According to DFT (PBEsol), intermetallic LaYPtPd in Amm2, no. 38 has a density of states within about 0.2 eV of the Fermi level of 0.674 states/eV per atom, a mean Fermi velocity of 4.674 10⁵ m/s, a shear modulus (Hill average) of 28.68 GPa, a Young's modulus (Hill average) of 77.96 GPa, a Drude plasma energy (mean over directions) of 4.414 eV and a resistivity times mean free path, ρλ (mean over directions) of 13.48 10⁻¹⁶ Ω m².
According to DFT-LDA, KGaO2 (potassium metagallate) in P63/mmc, no. 194 (remark: without LO-TO splitting) has a top optical phonon of 598 cm⁻¹.